{"formula": "MgTi2O4", "sg": "#88", "xc": "r2SCAN+U", "elastic shear modulus [GPa]": 66, "elastic modulus [GPa]": 174}
{"formula": "Sc4AlN3(10-12) slab", "sg": "#194", "xc": "r2SCAN+rVV10", "surface energy per unit area [J m-2]": 2.0}
{"formula": "In3VO6(1 1 1) slab", "sg": "#206", "case": "on: cation", "xc": "r2SCAN+U", "remark": "with the H2O split", "ΔE_ads(H2O) at a metal/metalloid cation site [eV]": -1.15, "adsorption energy difference (CO minus H2O) at a metal or metalloid cation site [eV]": 0.62}
{"formula": "Mn3Ni12Sb", "sg": "P4/mmm", "case": "(114) surface", "xc": "r²SCAN", "electron work function [eV]": 4.6}
{"formula": "Ni5Ir4(3 0 1) slab", "sg": "#139", "xc": "r²SCAN", "remark": "on (301), next to Ir", "activation barrier E_a for H2O(ads) dissociation calculated with the r2SCAN functional [eV]": 0.72, "DFT-r2SCAN reaction barrier for H2O dissociation starting from the free molecule and clean surface [eV]": 0.15, "r2SCAN transition-state energy for H2O dissociation [eV]": 0.152}
{"formula": "Al2CS", "sg": "Pna21", "case": "(110) surface", "xc": "r²SCAN", "remark": "may be polar", "surface energy per unit area [J m-2]": 1.4}
{"formula": "ordered In0.5Al0.5Bi(1 1 6) slab", "sg": "#122", "xc": "r²SCAN", "surface energy per unit area [J m-2]": 0.5}
{"formula": "MnV2O5", "sg": "Cmcm", "xc": "r2SCAN+U+rVV10", "theoretical E_g [eV]": 1.0}